Calculated properties

At the B2GP-PLYP-D3(BJ)//ωB97X-D3(BJ) level, the gas-phase dissociative electron attachment e⁻ + AlBr3(CO) → AlBr2(CO)⁻ (as loosely held pieces) + Br (remark: not checked against measurements) shows a thermochemical onset at 0 K of 2.13 eV.